| formula | system | theory | surface preparation energy (distortion to the adsorption geometry) [eV] | adsorbate deformation energy [eV] | adsorbate-surface interaction energy relative to the deformed fragments [eV] | dispersion component of the adsorption energy from the nonlocal correlation functional [eV] |
|---|---|---|---|---|---|---|
| Nb(NMe2)5 adsorbed on α-cristobalite SiO2(101) with 4.9 single silanols per nm² | 0.61 intact molecules per nm² | r2SCAN+rVV10 | 0.15 | 0.18 | -1.26 | -0.53 |